* amorphous In-Ga-Zn-O (In:Ga:Zn = 4:1:1), In atom (bonded to 6 O at 2.12 to 2.31 Å), pristine, quenched model 6: LAK on r2SCAN geometries (remark: such values missed their lab check, which had only other elements; a learned potential made the glass) C_Q(¹¹⁵In) 140 MHz
* amorphous In-Ga-Zn oxide (In:Ga:Zn = 3:1:1), O atom (bonded to 2 In and 2 Zn; 2.57 Å from the defect) at an O vacancy with one H 2.1 Å away (charge -1; as H on metal; the missing O was bonded to 1 In and 3 Zn; the metals nearest to the vacant site are Zn at 1.6 Å, Zn at 1.9 Å, In at 2.0 Å, Zn at 2.7 Å and Zn at 3.3 Å): r²SCAN (remark: not checked against measurements; a learned potential made the glass; it may ionize in a larger cell; metals trap two of the electrons, and in HSE06 such forms are almost never as stable as charge +1; without the cell's charged background, about 0.2 eV higher per unit of positive charge; with the core hole its sign may differ) initial-state O 1s core-level binding energy shift relative to the O average in the defect-free film 0.04 eV, initial-state O 1s core-level binding energy shift relative to the same atom in the defect-free structure 0.23 eV